DFT results

Task: estimate the r2SCAN shifted to the HSE06 gap result for Nb2RuPdSn2 [I-42d].
Answer: long-wavelength refractive index 4.60, high-frequency relative permittivity 21.1, real part of the complex refractive index at 589 nm 6.52, long-wavelength birefringence 0.005, refractive-index anisotropy at 589 nm 0.026 and photon energy hν at the 1 per micron onset of direct absorption 1.53 eV